Calculated properties

At the HSE level, a vacancy of O next to interstitial H in monoclinic ZrO2 (P21/c) (charge -2, spin 1/2, on the O site with 4 Zr at a mean 2.21 Å, about C1 symmetry, nucleus: Zr with 6 O at 2.11 to 2.29 Å, with the most spin) (remark: hardly checked against measurements for such a metal; the orbital term is left out, and may be large; the isotropic part lacks core polarization) shows a ⁹¹Zr dipolar hyperfine term T (A∥ = a_iso + 2T) of 7.68 MHz.